DFT results

- anti-K2NiF4-type Ca4As2O, +0.75% (100) biaxial strain: DFT-r2SCAN CBM effective mass 0.30 m0
- ordered YCuSe0.75S0.25Te in Pm, #6: DFT-HSE06 (remark: doubtful) CBM effective mass 0.62 m0